Computed values

r2SCAN+rVV10 run on α-cristobalite SiO2(101) with a single-silanol density of 4.9 nm⁻², band of the antisymmetric C-H stretch of CH3 bonded to N (the lower in wavenumber of 2 such; 5 modes per cell) at the reacting site after the step La-O-H* + Hf(NMe2)4 → La-O-Hf(NMe2)3* + HNMe2 (earlier: LaCp3 binds at O-H and loses Cp as CpH, then H2O replaces the grafted group's Cp with OH, releasing CpH (twice)), 1.6 nm² surface cell (remark: not checked against measurements; other bonds also changed, which the equation doesn't show; the product may have lower forms) finished: IR intensity per cell with the field normal to the surface = 73 km/mol